Simulation summary

Substitutional yttrium on the ytterbium site (site 1 of 3) in Yb7Au3 [P63mc, No. 186] (1 out of 28) was studied in MACE-MPA-0 (machine-learned potential), where its ΔE_sub equals 0.2 eV.

Substitutional tin on the antimony site (10-fold site) in Ni5Sb2 [P-1, No. 2] (1 out of 8) was studied in HSE06, where its ΔE_sub equals 0.2 eV.

Substitutional germanium on the silicon site (site 4 of 4) in PtSi4P4 [P1, No. 1] (1 out of 16) was studied in LDA (remark: doubtful: it includes the strain energy of another functional's geometry), where its ΔE_sub equals 0.5 eV.

Within r2SCAN, Mn substituting for Bi in La4BiAs2Se [P2/m] (1 in 4) is found to have a ΔE_sub of 4.3 eV.

Substitutional bromine on the selenium site (site 2 of 5) in Hf5S3Se5Te2 [P3m1, No. 156] (1 out of 15) was studied in PET-OMat-S (machine-learned potential) (remark: doubtful: it includes the strain energy of another functional's geometry), where its ΔE_sub equals 0.0 eV.

Within LDA, substitutional hafnium on the scandium site in Sc2InAlN4 [Cmmm, No. 65] (1 out of 8) (remark: doubtful: it includes the strain energy of another functional's geometry) is found to have a ΔE_sub of 0.2 eV.

Substitutional tin on the antimony site in Zr5Ga2Sb [Fmmm, No. 69] (1 out of 4) was studied in PBEsol, where its ΔE_sub equals 0.7 eV.

Substitutional cadmium on the indium site in Y2IrIn [P4/mmm, No. 123] (1 out of 8) was studied in PBEsol, where its ΔE_sub equals 0.3 eV.

Substitutional bismuth on the selenium site in rock salt cadmium selenide (1 out of 16) was studied in BEEF-vdW, where its ΔE_sub equals 1.9 eV.

S substituting for Se in SnSe [I4/mmm] (1 in 18) was studied in mBEEF (remark: doubtful: it includes the strain energy of another functional's geometry), where its ΔE_sub equals -0.1 eV.

Within HSE06, substitutional platinum on the nickel site in HfNi2As2 [P-3m1, No. 164] (1 out of 12) (remark: doubtful: it includes the strain energy of another functional's geometry) is found to have a ΔE_sub of 0.1 eV.

Substitutional cadmium on the magnesium site (next to 4 Mg and 12 Zn) in Mg3TiZn8 [P3m1, No. 156] (1 out of 9) was studied in r2SCAN+SOC (remark: doubtful: it includes the strain energy of another functional's geometry), where its ΔE_sub equals 0.3 eV.

Within r2SCAN, Cd substituting for Ga (site 1 of 2) in Sr3GaSb3 [P21/c] (1 in 8) (remark: doubtful) is found to have a ΔE_sub of 0.3 eV.

Within SOGGA, Br substituting for At (2-fold site) in a sheet of LaAt3 (1 in 24) (remark: doubtful: it includes the strain energy of another functional's geometry) is found to have a ΔE_sub of -1.0 eV.

Within PBEsol, substitutional arsenic on the oxygen site (site 5 of 6) in Sr4Hf3TiO12 [P-1, No. 2] (1 out of 24) (remark: doubtful) is found to have a ΔE_sub of 8.2 eV.

Within PBEsol, substitutional germanium on the aluminum site (next to 6 Al, 3 Mo and 3 Nb) in NbMo3Al2C2 [P3m1, No. 156] (1 out of 8) is found to have a ΔE_sub of 0.3 eV.